formula	symmetry	case	method	calculated band gap [eV]
MnIrSi2	C2/m	-	hybrid DFT (HSE06)	0.00
Fr2NaInF6	Fm-3m	-	hybrid DFT (HSE06)	7.27
orthorhombic BiRh6Mg5	Cmmm	(010) facet, 6.6 Å film	N12	0.00
monoclinic Sn3Ag8	C2/m	(100) facet, 13.6 Å film	DFT-PBEsol	0.00